free-standing TiO2 in the rutile structure (P42/mnm, (100) slab, thickness = 10 cation layers), bare by PBEsol on r2SCAN+rVV10 geometries (remark: not checked against measurements; these methods wrongly put other TiO2 phases below rutile) → energy relative to bulk rutile (P42/mnm) 138.0 meV per cation